Calculations on a neutral O interstitial defect in ordered Hf0.25Ti0.75N (#12) (32-atom cell, from the pure elements) with MACE-MPA-0 (machine-learned potential) yield a formation energy E_f of 0.71 eV. Calculations on a neutral Ti-on-La antisite defect (9-fold site) in La4Ti3O12 (#148) (38-atom cell, from the pure elements) with GGA-PBE yield a formation energy E_f of 3.26 eV. Calculations on a neutral C-site vacancy (next to 3 Mo and 1 Si) in ordered W0.5Mo0.5SiC2 (#156) (32-atom cell, from the pure elements) with MACE-MPA-0 (machine-learned potential) yield a formation energy E_f of 0.72 eV. Calculations on a neutral C-site vacancy in MgCu2ZrC2 (#123) (24-atom cell, from the pure elements) with GGA-PBEsol (remark: doubtful: it includes the strain energy of another functional's geometry) yield a formation energy E_f of -0.18 eV. Calculations on a neutral Nb vacancy (3-fold site) in Nb3AlC2 (P63/mmc) (48-atom cell, from the pure elements) with PET-OMAD-S (machine-learned potential) yield a formation energy E_f of 3.83 eV. With GGA-PBEsol, we obtain for a neutral In-on-P antisite defect in ordered In0.5Al0.5P (#115) (32-atom cell, from the pure elements) a formation energy E_f of 3.36 eV. Calculations on a neutral Te vacancy (site 1 of 8) in Ge2BiSb3Te8 (P1) (28-atom cell, from the pure elements) with SevenNet-l3i5 (machine-learned potential) yield a formation energy E_f of 0.59 eV. With GGA-PBE, we obtain for a neutral vacancy in Pt (27-atom cell, from the pure elements) a formation energy E_f of 0.70 eV. In experiments on Pt (Fm-3m), the vacancy formation energy is 34.3 kcal/mol. With SevenNet-l3i5 (machine-learned potential), we obtain for a neutral N-site vacancy (next to 1 In and 5 Sc) in Sc2InN3 (#11) (24-atom cell, from the pure elements) a formation energy E_f of 3.17 eV. With r2SCAN+D4, we obtain for a neutral O-site vacancy (site 4 of 4) in Mg4Zn3O7 (#12) (56-atom cell, from the pure elements) (remark: doubtful: it includes the strain energy of another functional's geometry) a formation energy E_f of 5.83 eV. Calculations on a neutral O interstitial defect in Hg2MgTe3 (#156) (24-atom cell, from the pure elements) with GGA-PBEsol yield a formation energy E_f of -1.42 eV. Calculations on a neutral Hf-site vacancy in HfMoC (#62) (24-atom cell, from the pure elements) with GGA-PBE yield a formation energy E_f of 4.12 eV. With LAK, we obtain for a neutral O-site vacancy (site 4 of 4) in AgInPt3O8 (#160) (26-atom cell, from the pure elements) (remark: doubtful: it includes the strain energy of another functional's geometry) a formation energy E_f of 1.90 eV. With GGA-PBE, we obtain for a neutral Al-on-As antisite defect (next to 5 Al and 1 Ga) in ordered Ga0.25Al0.75As (#10) (32-atom cell, from the pure elements) a formation energy E_f of 1.18 eV. With GGA-PBEsol, we obtain for a neutral Ga-on-Se antisite defect (3-fold site) in lacunar spinel GaTa4Se8 (26-atom cell, from the pure elements) a formation energy E_f of 2.86 eV. With MACE-MPA-0 (machine-learned potential), we obtain for the neutral Se self-interstitial in ordered Mg0.5Zn0.5Se (#166) (28-atom cell, from the pure elements) a formation energy E_f of 1.92 eV. Calculations on a neutral C-site vacancy in Zr2CN (#166) (28-atom cell, from the pure elements) with GGA-PBEsol yield a formation energy E_f of 1.50 eV. With r2SCAN meta-GGA, we obtain for a neutral Hf-site vacancy (site 3 of 3) in Hf3TaNb2N6 (#156) (48-atom cell, from the pure elements) (remark: doubtful: it includes the strain energy of another functional's geometry) a formation energy E_f of 1.72 eV. With r2SCAN meta-GGA, we obtain for a neutral Al vacancy (next to 2 Co, 4 Ir and 2 Ni) in IrCo2NiAl4 (Pmm2) (32-atom cell, from the pure elements) (remark: doubtful: it includes the strain energy of another functional's geometry) a formation energy E_f of 2.91 eV. Calculations on a neutral In-on-Ga antisite defect in ordered In0.5Ga0.5AlO3 (#146) (40-atom cell, from the pure elements) with PBE+D3(BJ) (remark: doubtful: it includes the strain energy of another functional's geometry) yield a formation energy E_f of 1.09 eV. With GGA-PBEsol, we obtain for a neutral Sc vacancy (site 1 of 2) in Sc2GaAlO6 (R3) (40-atom cell, from the pure elements) a formation energy E_f of 12.93 eV. Calculations on a neutral Si-on-Ge antisite defect in ordered Ge0.5Si0.5O2 (#14) (36-atom cell, from the pure elements) with SevenNet-0+D3(BJ) (machine-learned potential) yield a formation energy E_f of -2.96 eV. With GGA-PBE, we obtain for a neutral Te-site vacancy (site 3 of 4) in ordered Sn0.25Ge0.75Te (#8) (32-atom cell, from the pure elements) (remark: doubtful: it includes the strain energy of another functional's geometry) a formation energy E_f of 1.18 eV. With MEAM (force field), we obtain for the neutral Ni self-interstitial in Ni (27-atom cell, from the pure elements) a formation energy E_f of 7.14 eV.